Formula & Symmetry & System & Method & Remark & Specific surface energy [J m⁻²] \\
\hline
Ga2BN3(100) slab & #44 & 4.4 Å thick film & r²SCAN & - & 1.80 \\
scheelite scandium vanadate(001) slab & - & 5.3 Å thick film & PBEsol+U & - & 0.60 \\
NbRu6Al5(001) slab & #71 & 12.7 Å thick film & r2SCAN+SOC & doubtful: it includes the strain energy of another functional's geometry & 2.44 \\
CoNi5Zn6(010) slab & #65 & 11.6 Å thick film & PBEsol & - & 1.91 \\
In3Te & P4/mmm & (110) surface, 13.9 Å film & r²SCAN & - & 0.29 \\
TaMo8 & I4/mmm & (110) surface, 13.3 Å film & r²SCAN & - & 3.05 \\
ordered Ga0.2Al0.8P0.2As0.8(010) slab & #8 & 6.0 Å thick film & PBEsol & - & 0.88 \\
Al3AsSb2(10-10) slab & #186 & 3.7 Å thick film & rSCAN & doubtful: it includes the strain energy of another functional's geometry & 0.49 \\
Al2TeSe4(101) slab & #87 & 9.7 Å thick film & HSEsol & doubtful: it includes the strain energy of another functional's geometry & 0.30 \\
L21-TiNi2Al(110) slab & - & 6.2 Å thick film & SevenNet-l3i5 (machine-learned potential) & - & 1.57 \\
Pt2Ag(100) slab & #11 & 8.1 Å thick film & LDA & doubtful: it includes the strain energy of another functional's geometry & 1.75 \\
TiW3 & Fm-3m & (110) surface, 8.9 Å film & r²SCAN & - & 3.04 \\